PET-MAD (a learned potential) run on Cu Σ17(223) grain boundary finished: specific grain-boundary energy = 0.713 J m⁻², excess volume Vex = 0.162 Å
kinetic Monte Carlo on BEEF-vdW (VASP, hop ceiling: 5) run on oxygen on Rh(111), after 5 L of O2 at 300 K finished: O_ads coverage = 0.33 ML
BEEF-vdW (VASP, free layers: 2, k points: 12, layers: 4) run on oxygen adsorbed on Ir(111) strained by +3% finished: adsorption energy ΔE_O at θ = 1/4 ML = -1.72 eV, energy of adsorption of additional oxygen from 1/4 up to 1/2 monolayer coverage = -1.32 eV, differential Ead of O (θ from 1/2 to 1 ML) = -0.688 eV, ΔΦ at 1/4 ML = 0.10 eV, wavenumber of the perpendicular mode of adsorbed O at 1/4 ML = 412 1/cm
PET-MAD (a learned potential) run on Ge hopping along Si⁰-C(for Si³⁺)-CH2(for O) at a Si(110)/SiO2 interface, model A (entry 62: Si-Si 2.34 Å, Si-O-Si 150°) at +1.4% strain finished: site energy difference (final site minus initial site) = -0.0707 eV, E_mig = 0.731 eV
the mean of r2SCAN and BEEF-vdW run on oxygen on a monolayer of Al on Pt on Ru(0001) at -0.5% strain finished: adsorption energy ΔE_O at θ = 1/4 ML = -4.61 eV, energy of adsorption of additional oxygen from 1/4 up to 1/2 monolayer coverage = -4.72 eV, differential Ead of O (θ from 1/2 to 1 ML) = -5.08 eV, ΔΦ at 1/4 ML = 0.26 eV, wavenumber of the perpendicular mode of adsorbed O at 1/4 ML = 466 1/cm, energy to exchange the top two layers with adsorbed oxygen = 1.9 eV per atom
r2SCAN (VASP, four layers) run on oxygen adsorbed on Pt(111) strained by +8% finished: adsorption energy ΔE_O at θ = 1/4 ML = -1.81 eV, ΔΦ at 1/4 ML = 0.15 eV, wavenumber of the perpendicular mode of adsorbed O at 1/4 ML = 348 1/cm
a tunnelling model on HSE06+SOC run on wide sample 7 of an amorphous Ti0.50Si0.50 contact on Si with Sb at interstitial site 2 of the film (neighbours: 3 Ti, 6 Si) finished: log10(ρc [Ω·cm²]) = -8.87
r2SCAN meta-GGA run on Σ9(114) GB in molybdenum with interstitial S at site 1 in a 2-fold supercell finished: segregation energy per defect = -2.66 eV, excess volume Vex = 0.538 Å, RA product = 0.9584 fΩ m²